When neutral Ni on the vanadium site (Ni_V) in VNi3Se4 (P-43m) (32-atom cell, from the pure elements) is calculated with r²SCAN, the formation enthalpy is 1.78 eV.
We ran r²SCAN on CsK2ScP2O8 (P-3m1) and found that its unit-cell edge length a is 5.509 Å and its cell length c is 7.853 Å. Experiment gives CsK2ScP2O8 (P-3m1) a = 5.484, c = 7.916 Å (glaserite type).
When YWN3(010) surface (Ama2) (14.5 Å film) is calculated with vdW-DF-C09, the theoretical VBM–CBM gap is 1.52 eV.
We ran PBEsol on Ag2In4BiSbTe4 (C222) and found that its K0 is 42 GPa.
We ran r²SCAN on Nb replacing W (NbW) in ZrW4O12 (I4/mmm) (1 in 8) and found that its unit-cell edge length a is 7.635 Å, its cell length c is 7.323 Å, its mean distance between the dopant and its 6 nearest neighbours is 1.980 Å and its relative change in volume per atom is 0.311 %.
When a neutral Mg-site vacancy (VMg) (next to 4 Ca and 4 La) in Ca3Mg4La (P4/mmm) (32-atom cell, from the pure elements) is calculated with PBEsol, the formation enthalpy is 1.12 eV.
When Pd replacing Pt (PdPt) in Ir3Pt (C2/m) (1 in 9) is calculated with r²SCAN, the energy of substitution is -0.01 eV.
We ran rev-vdW-DF2 on Hf2TaSe6 (C2/m) and found that its cell volume per atom is 24.7 Å^3/atom.
We ran PBEsol on Al replacing Sn (AlSn) in SrLa2SnO6 (P21/c) (1 in 4) and found that its energy of substitution is -1.32 eV.
When Sr3CaAu6Ag2 (F222) is calculated with r²SCAN, the electronic density of states near the Fermi level (within about 0.4 eV) is 0.337 states/eV per atom.
We ran r2SCAN+D3(BJ) on As replacing Se (AsSe) in Sb2S2Se (R3m) (1 in 7) and found that its energy of substitution is 0.95 eV.
We ran PET-MAD-S 1.6 (machine-learned potential) on BaZn2AlGa4 (Immm) and found that its K0 is 55 GPa.
When Hf replacing Pd (HfPd) in CsCl-type PdAl (1 in 16) is calculated with r2SCAN+SOC (remark: doubtful), the energy of substitution is 2.36 eV.
We ran WC on Ba4As2S (Fd-3m) and found that its theoretical VBM–CBM gap is 0.84 eV.
We ran rVV10 on a neutral Zr-on-Re antisite in ZrReSe4 (P-1) (36-atom cell) (remark: doubtful: the cell isn't fully relaxed) and found that its electronic density of states near the Fermi level (within about 0.4 eV) is 0.424 states/eV per atom.
When neptunium hexaboride (P4/mmm) is calculated with BEEF-vdW, the largest local spin magnetic moment μ_spin is 3.936 Bohr magnetons.